Calculated properties

ferroelectric orthorhombic (Pca2_1) Hf0.5Zr0.5O2(111) sandwiched between short-circuited Ir(111) electrodes, 6 cation planes thick, ordered alloy, fcc Ir strained to fit the film, abrupt single-domain model, polarization counted from cubic fluorite, with 1 O removed for each outermost cation at its top interface, polarized toward the top interface, at the interface that the polarization points away from by r2SCAN+rVV10 (remark: not checked against measurements) → areal density of contacts from the film's Zr to the electrode's Ir 13.3 per nm², shortest length of contacts from the film's Zr to the electrode's Ir 3.03 Å, mean length of contacts from the film's Zr to the electrode's Ir 3.36 Å